Formula & System & Theory & Remark & Result \\
\hline
substitutional Ge at the Mo site 1.1 Å below the Si-terminated (112) surface of tetragonal MoSi$_2$ & Ge relaxes off the site & RPBE on rescaled rev-vdW-DF2 geometries & the same calculation in rev-vdW-DF2 missed its lab check on pure metals; metastable, as the impurity lies lower away from the site & E$_{sub}$ (Ge replacing Mo, solid Ge and Mo as references) 2.69 eV; ΔE$_{seg}$ (this site minus the equivalent site at 5.0 Å depth) -1.74 eV \\
the reaction 2 Ru(chd)(CO)3(g) + 3 SiH3N(CH3)2(g) → Ru2Si3(s) + 2 C6H6(g) + 3 CH3NCH2(g) + 6 CO(g) + 8 H2(g) & chd: 1,3-cyclohexadiene & optB88-vdW//rev-vdW-DF2 & this method missed its lab check, putting depositions too far uphill & reaction energy without zero-point or thermal corrections 6.26 eV; reaction free energy at 200 °C with each gas at 1 bar -3.90 eV; reaction free energy at 300 °C with each gas at 1 bar -5.71 eV; reaction free energy at 400 °C with each gas at 1 bar -7.52 eV \\
gas-phase dissociative ionization e⁻ + Hacnac → acnac⁺ (rearranged) + H + 2 e⁻ & parent molecule: 4-methylamino-3-penten-2-one, acnac: the neutral radical of the 4-methylamino-3-penten-2-onato ligand & r²SCAN-D4//ωB97X-D3(BJ) & - & thermochemical reaction threshold ΔE(0 K) 10.06 eV \\
the gas-phase silylation Ir(MeCp)(cod) + SiH4 → Ir(SiH3)(cod) + MeCpH & MeCpH: 1-methylcyclopentadiene, cod: 1,5-cyclooctadiene & ωB97X-D3(BJ) & - & entropy change at 298 K and 1 bar from the separated reactants to the singlet activated complex of step 1 of 2 -151.1 J/(mol K); zero-point correction to the barrier measured from the separated reactants for step 1 of 2 on the singlet pathway 5.1 kJ mol⁻¹ \\
SnCl$_3$⁺ formation via neutral loss of SiCl$_3$ from Sn(SiCl$_3$)Cl$_3$⁺ in the gas phase & - & ωB97M-V//ωB97X-D3(BJ) & not checked against measurements & ΔE of dissociation at 0 K 1.41 eV \\
otherwise H-covered Si(001)-2×1 with rebonded SB steps & reaction SiH2Cl2(g) → SiH2Cl* + Cl* (dissociative adsorption) at the two atoms of the upper terrace's last dimer (bare Si and bare Si), 4.73 nm² cell & rev-vdW-DF2//r²SCAN+rVV10 & r2SCAN+rVV10 missed its lab check on barriers & activation barrier from the adsorbed state 0.10 eV; energy of the transition state above the separated reactants -0.22 eV; backward reaction barrier 1.93 eV; maximum uphill energy along the reaction pathway, from any state to any later one 0.10 eV \\
gas-phase dissociation SnMeF → SnMe + F & - & CCSD(T)//ωB97X-D3(BJ) & not checked against measurements & bond strength (BDE, 0 K) 5.11 eV \\
amorphous Ga-Zn oxide (Ga:Zn = 1:1) & Zn atom (with a share of the trapped electrons; neighbours O at 1.99 and 2.01 Å; nearest metal Ga at 2.41 Å; 2.21 Å from the defect) at an O vacancy holding one H (charge -1; as H on metal; the missing O was bonded to 2 Ga and 2 Zn; nearest metals Zn at 1.9 Å, Ga at 2.1 Å, Ga at 2.1 Å, Zn at 2.2 Å and Zn at 3.2 Å) & LAK ΔSCF on r²SCAN geometries & not checked against measurements; a learned potential made the glass; metals trap two of the electrons, and in HSE06 such forms are almost never as stable as charge +1; without the cell's charged background, about 0.2 eV higher per unit of positive charge & ΔE$_B$(Zn 2p) with respect to the pristine-film Zn average 0.24 eV \\
dissociative electron ionisation of an isolated GaCl$_2$(PH$_3$) molecule into GaCl$_2$⁺, neutral PH$_3$ and 2 outgoing electrons & - & r²SCAN-D4//ωB97X-D3(BJ) & not checked against measurements & thermochemical reaction threshold ΔE(0 K) 8.79 eV \\
amorphous InGaZnO4 & O atom (bonded to 1 In, 1 Ga and 1 Zn; 3.65 Å from the defect) at an O vacancy (charge 0; the missing O was bonded to 1 In, 1 Ga and 2 Zn; nearest metals Ga at 1.7 Å, Zn at 1.8 Å, Zn at 2.3 Å, In at 2.4 Å and Zn at 3.2 Å) & r2SCAN & such values missed their lab check; a learned potential made the glass; the sign means little, as η is near 1 & ¹⁷O QCC (C_Q) 4.63 MHz; η (EFG) 1 \\
(Fe_Ti–V_O) defect associate at the 180° domain wall lying in the (100) plane of tetragonal PbTiO$_3$ & with a and b clamped to SrTiO3, charge +1, defect at (0.5, 0.5, 0.5) and (0, 0.5, 0.5) of the non-polar parent's cell, one defect per 65 Å² of wall & r²SCAN+rVV10 & not checked against measurements; uncorrected for its images' field, which can attract the wall & E$_b$ to the domain wall (positive if attractive) 0.336 eV; absolute energy difference between the two domains 0.001 eV \\
gas-phase dissociative electron attachment e⁻ + GaMe2(SiCl3) → GaMe2 + SiCl3⁻ & - & ωB97M-V//ωB97X-D3(BJ) & not checked against measurements & thermochemical reaction threshold ΔE(0 K) 0.12 eV \\